Calculated properties

Li2MnSiO4 [Fmm2], +1% biaxial strain in the (100) plane, other dimensions held; MACE-MPA-0 (machine-learned potential); energy difference ΔE with respect to the unstrained lattice 1.277 meV atom⁻¹; avg. in-plane stress (+ = tension) 1.855 GPa
monoclinic ordered Ga₀.₇₅Al₀.₂₅P₀.₇₅As₀.₂₅ [Cm, No. 8], (001)-plane biaxial strain: +2.4%; GGA-PBE; theoretical lowest direct band-gap energy E_dir 1.154 eV
Hg2ZnTe3 [C2]; GGA-PBE; a 7.517 Å; lattice constant b 4.918 Å; unit-cell edge length c 10.37 Å; crystallographic density D_x 7.384 g cm⁻³; nearest-neighbor distance averaged over all atoms 2.710 Å; ∠(a, c) of the conventional cell 94.33 degrees
La2LuAlO6 [C2/m], -0.8% uniaxial strain along [001]; LDA; conduction-band effective mass 1.03 m_0
Ti4TaGa4Al [C2/m]; SevenNet-l3i5 (machine-learned potential); B_0 117 GPa
L12-ordered Fe₃Pt; GGA-PBE; ΔH_f -0.1 eV/atom
orthorhombic TaPb₂ScO₆ [Pmm2, No. 25], +2% (001) biaxial strain, out-of-plane dimension fixed; GGA-PBEsol (remark: doubtful); reciprocal of the direction-averaged inverse hole effective mass 0.787 m_0
trigonal NaAgClBr [P3m1, No. 156]; GGA-PBEsol; V/N 29 Å³ per atom
rhombohedral Ni₄Mn [R-3m, No. 166]; GGA-PBEsol; crystallographic density D_x 9.321 g cm⁻³; nearest-neighbor distance averaged over all atoms 2.433 Å; a 2.438 Å; unit-cell edge length c 30.08 Å; average Ni-site bond length (12 nearest neighbors) 2.447 Å
rhombohedral Cs₂O [R-3m, No. 166], (0001)-plane biaxial strain: -3%; GGA-PBE (remark: doubtful); ε_s 12
hexagonal Pd₂Si, (0001)-plane biaxial strain: -3%; LDA; theoretical band-gap energy 0.0 eV; vs experiment: unstrained Pd2Si (P-62m): band gap 0 eV (a metal, no gap)
monoclinic HfSn₂SiO₈ [C2, No. 5]; GGA-PBE; ΔH_f -2.2 eV/atom